Hf4Ni3P8 (P-4m2, No. 115) was studied in r²SCAN, where its volume equals 14.8 Å³ per atom.
Within r²SCAN, the (310) facet of Ta4NiGa (P4/mcc, No. 124) (nonmagnetic calculation) is found to have a WF of 4.24 eV.
The (001) facet of Zn4Se3S (I-42m, No. 121) was studied in r²SCAN, where its surface formation energy equals 0.63 J/m2.
CaRuO4 (Pbcn, No. 60) was studied in r²SCAN, where its volume equals 13.2 Å³ per atom.